[r2SCAN+rVV10] α-quartz SiO2(0001) covered with geminal silanols at a density of 9.7 nm⁻², band of the Si-O stretch of OH bonded to Si (2 modes per cell) at the reacting site before the step O-H* + HfCl4 → O-HfCl3* + HCl, lateral cell size 1.4 nm²: average length of the stretching bonds = 1.618 angstrom, Cartesian interatomic force constant along the bond = 27.4 eV/Å², proportion of the band due to the named motion = 71 %
[hybrid DFT (HSE06)] corundum (aluminum oxide), C-Ga pair (C_Al–Ga_Al), charge +2, spin 1/2, about C1 symmetry, nucleus: Al with 5 O at 1.80 to 1.94 Å, 1.88 Å from the atom with the most spin (remark: the isotropic part lacks core polarization): aluminum-27 A-tensor principal value closest to zero = -16.9 MHz, principal ²⁷Al hyperfine coupling of second-largest magnitude = -20.0 MHz, ²⁷Al principal hyperfine constant Aii (largest in magnitude) = -20.2 MHz
[hybrid DFT (HSE06)] O vacancy with 2 N in place of 2 O beside it near the interface of amorphous HfO2 on amorphous InGa3Zn2O8, a-InGa3Zn2O8 side of interface 1, d = 0.7 Å (remark: one site in one model; the glass itself may hold the carrier; involves a charge at which two N have bonded as N2 or its anion; the defect moves or rebonds away from this site; a nearby site is lower; a lower state of another sort isn't counted; includes a wider rearrangement of the stack; this method missed its lab check): Fermi level above the amorphous InGa3Zn2O8 VBM at which charge states +6 and 0 have equal formation energy = 2.65 eV
[binary-encounter-Bethe (BEB) theory on G0W0 levels//ωB97X-D3(BJ)] gaseous Pt(PF3)3, name: tris(trifluorophosphine)platinum (remark: not checked against measurements): 70 eV total electron ionisation (EI) cross-section = 23.0 Å², 100 eV total electron ionisation (EI) cross-section = 24.0 Å², 200 eV total electron ionisation (EI) cross-section = 21.3 Å², 500 eV total electron ionisation (EI) cross-section = 13.7 Å², 1000 eV total electron ionisation (EI) cross-section = 8.64 Å²
[RPBE on rescaled r2SCAN geometries] cubic iridium in No. 225, decohesion at a (111) layer of rhodium atoms substituting for iridium, Γ_Rh = 3.91 nm⁻² (1 per 4 primitive 2D cells), cell charge q = 0, cleaved between atomic planes spaced by 2.22 Å (remark: not checked against measurements): relaxed cleavage energy (sum over both faces) = 4.13 J m⁻²
[DFT-PBEsol] orthorhombic titanium disilicide in No. 63, N-vacancy pair (N_i–V_Si), vacancy on the 4c Si site whose nearest neighbor is Si at 2.51 Å, in a hole beside the vacant site (remark: not checked against measurements): E_f − E_f,min for N sites, Ti-rich limit bounded by zero native defect formation energy = 0.10 eV, E_f − E_f,min for N sites, Si-rich limit bounded by zero native defect formation energy = 1.87 eV, ΔEf relative to the most stable N site (midpoint chemical potentials) = 0.17 eV
[binary-encounter-Bethe (BEB) theory on G0W0 levels//ωB97X-D3(BJ)] gaseous AlMe2(tBu), name: (tert-butyl)dimethylaluminium (remark: not checked against measurements): electron energy E_max at peak ionization cross section = 68 eV
[rev-vdW-DF2] reaction Hf(CH3O)(MeCp)(CH3)* → Hf(MeCp)(CH3)* + CH3O* on Hf/N-terminated HfN(100): dTS(Hf-O), breaking bond = 3.34 angstrom, TS imaginary mode frequency with a frozen slab (absolute value) = 117 1/cm, transition-state net Bader charge of the adsorbate = -0.81 e, ZPE correction to Ea,fwd = -0.06 eV
[r2SCAN+rVV10//rev-vdW-DF2] MoOCl4* dissociation into MoCl4* and O* on the Si-terminated (112) surface of tetragonal MoSi2 with 6.5 preadsorbed Cl atoms per nm², simulation cell of 1.24 nm² in the surface plane (remark: the same calculation in rev-vdW-DF2 missed its lab check on clean surfaces' barriers; the surface itself rearranges; the layer rearranges into a higher form than its reference, and a lower one may exist; an adsorbed state may be short-lived; may include a further rebuilding of the surface; the barrier may be far too high, as the top wasn't joined to the reactant; no saddle, as the path falls straight to the products): proposed-path barrier height above the adsorbed initial state = 0.30 eV
[DFT (r2SCAN)] Ga-Zn-O in the amorphous phase (Ga:Zn at. ratio 2:1), Ga atom (bonded to 4 O; 3.97 Å from the defect) at an O vacancy with two H 3.4 and 5.8 Å away (charge +2; as one H on metal and a hydroxyl; the missing O was bonded to 2 Ga and 1 Zn; the metals nearest to the vacant site are Ga at 1.7 Å, Ga at 2.0 Å, Zn at 2.2 Å, Ga at 3.3 Å and Zn at 3.4 Å) (remark: such values missed their lab check; a learned potential made the glass; includes a lasting rearrangement of the glass): gallium-71 quadrupolar coupling C_Q = 17.8 MHz, η (EFG) = 0.36
[ωB97M-V//r2SCAN+rVV10] SiMe3(NHSiMe3) adsorbed on hydroxylated monoclinic HfO2(-111), with 2.3 terminal OH, 2.3 bridging OH and 2.3 H2O per nm², coverage 0.76 per nm², intact (remark: not checked against measurements): energy of adsorption, negative when adsorption is favorable = -1.03 eV
[DFT (r2SCAN)] cubic silicon in No. 227, Cl_i at the core of the vacancy-type Frank partial dislocation, Burgers vector 1/3⟨111⟩, line along ⟨110⟩, fault plane (111), core structure: 5/7 ring, with every atom fourfold, one defect per 15.4 Å of line (remark: this method missed its lab check): Eb to the dislocation (q = +1, Eb > 0 attractive) = 2.23 eV, Eb to the dislocation (q = 0, Eb > 0 attractive) = 2.51 eV
[LC-ωPBE-D3(BJ)/SMD//B3LYP-D4] solution-phase oxidation by HO2⁻ of the Si–Si linkage in SiH2(SiH3)–SiH3 (a cluster mimicking silicon, with water as solvent), additional explicit waters: none, etchant: 1 mol/L, oxidation mechanism: stepwise (remark: this method missed its lab check; with so few waters the separated reactants lie too high, so the etchant seems too reactive): complexation free energy at 25 °C (reactant complex minus separated reactants) = 24.8 kJ mol⁻¹, Gibbs free energy of the first intermediate (bond intact) relative to the separated reactants at 25 °C = -1.0 kJ mol⁻¹, relative free energy of the second TS (reference: separated reactants), new Si–O bond forming as an Si–O bond breaks, 25 °C = 27.2 kJ mol⁻¹, relative free energy at 25 °C of the adduct formed as the second intermediate, with the sum of the isolated reactants set to zero = 1.0 kJ mol⁻¹, Gibbs energy of the third transition state relative to the separated reactants (Si-O forms, Si-Si breaks and O-O breaks, 25 °C) = 44.4 kJ/mol, relative Gibbs energy of the post-reaction complex (25 °C, separated reactants as zero) = -498.1 kJ mol⁻¹
[ωB97X-D3(BJ)] prereaction complex for gas-phase formation of AlBrCl2 and HCl from AlCl3 and HBr by protonolysis, singlet spin state: aluminum–chlorine distance for the bond that the reaction cleaves = 2.09 angstrom, bond order (Mayer) of the Al–Cl bond broken on going from reactants to products = 1.21, hydrogen–bromine distance for the bond that the reaction cleaves = 1.43 angstrom, bond order (Mayer) of the H–Br bond broken on going from reactants to products = 0.95, Al–Br distance (bond formed in the reaction) = 2.62 angstrom, Mayer bond order of the Al–Br bond formed in the reaction = 0.42
[hybrid DFT (HSE06)] HfZrO4 in Pc, Al on Hf's site next to Y on Hf's site, polar orthorhombic phase, Hf and Zr in alternate (001) planes, charge -1, spin 1/2, about C1 symmetry, nucleus: Zr with 7 O at 2.02 to 2.33 Å, 2.33 Å from the atom with the most spin (remark: this charge is never the stable one; the isotropic part is numerically unsure by about 3 MHz; the isotropic part lacks core polarization): ⁹¹Zr hyperfine interaction tensor eigenvalue closest to zero = 4.79 MHz, intermediate-magnitude principal value of the ⁹¹Zr hyperfine tensor = 5.40 MHz, largest-magnitude principal value of the ⁹¹Zr hyperfine tensor = 5.90 MHz
[PBE0-D3(BJ)//ωB97X-D3(BJ)] metathesis reaction RuCl2(CO)3 + Al(CH3)3 → Ru(CH3)Cl(CO)3 + Al(CH3)2Cl in the gas phase (remark: not checked against measurements): enthalpy of reaction at 298 K = -83.9 kJ mol⁻¹
[rev-vdW-DF2] Ru(C2H5)F4 on Al/Ru-terminated RuAl(110) (remark: some starts fell apart, so it may be short-lived): q_ads (Bader) = -2.13 e, work function change upon adsorption at one adsorbate per 1.01 nm² = -0.27 eV, largest harmonic frequency of the adsorbed species = 3048 1/cm
[RPBE//rev-vdW-DF2] reaction SiH2Cl2* → SiHCl2* + H* on Si-terminated PtSi(011) (axes b < a < c) precovered with 17.7 Pt per nm², simulation cell of 1.58 nm² in the surface plane (remark: not checked against measurements; an adsorbed state may be short-lived; it may split as it lands): ΔE_rxn (species adsorbed separately) = -1.24 eV
[rev-vdW-DF2] reaction AlH(dmap)* → Al(dmap)* + H* on Al/Cu-terminated η2-CuAl(001) (axes b < c < a), dmap: 1-dimethylamino-2-propoxide: dTS(Al-H), breaking bond = 2.62 angstrom, TS imaginary mode frequency with a frozen slab (absolute value) = 378 1/cm, ZPE correction to Ea,fwd = -0.06 eV
[PBE0-D3(BJ) on r2SCAN+rVV10 geometries] amorphous As2Se3, one H2O molecule, at one cell's lowest site, centred 3.11 Å from the nearest atom of the undisturbed glass, closest contact H to Se 2.57 Å (remark: not checked against measurements; a learned potential made the glass): gas insertion energy E_ins (w.r.t. the free gas, negative for binding) = -0.60 eV
[PBEsol ΔSCF on r2SCAN+rVV10 geometries] CoSi2(111) without adsorbates, its outer trilayer consisting of one Co plane between two Si planes, surface Co atom (bonded to 7 Si, and to Ga of the adsorbate; 0.5 Å below the adsorbate-free surface's top heavy atom) beside intact adsorbed GaCl3, surface coverage 0.91 nm⁻² (remark: its lab check passed, but had no case like this; partly dissociated, with a bond stretched by over 18%; at best metastable, as a reacted form is lower): Co 2p3/2 BE shift from the substrate signal = 0.10 eV
[B3LYP-D4/C-PCM] TS3, aqueous H2O2 attack on the Al-O bond of AlF2(H2O)-OAl(OH)2(H2O) (Al2O3 cluster), O-O bond of H2O2 retained, 3 further explicit waters, etchant at 1 mol/L, a path on which the metal first binds the new group; at this point: Al-O breaks: absolute value of the imaginary frequency = 111 1/cm
[PBEsol on HSE06 geometries] gallium nitride, In-Mn pair (In_Ga–Mn_Ga), charge -1, spin 5/2, about Cs symmetry, nucleus: Ga with 4 N at 1.90 to 1.96 Å, 3.16 Å from the atom with the most spin, mean of 2 alike: CQ(⁶⁹Ga) = -11.7 MHz, net spin within the atom's Voronoi cell = 0.016 electrons
[hybrid DFT (HSE06)] monoclinic zirconium dioxide, Al-N pair (Al_Zr–N_O), global-minimum configuration found for each charge state (remark: not checked against measurements): algebraically smallest eigenvalue of Pij, the elastic dipole tensor, in the +2 charge state with EF at the valence-band edge (positive if the crystal expands) = -6.6 eV, elastic dipole tensor, middle principal component, q = +2, EF at VBM, positive if the defect expands the lattice = 0.6 eV, elastic dipole tensor, max. principal value (q = +2, EF at VBM, > 0 for expansion) = 2.9 eV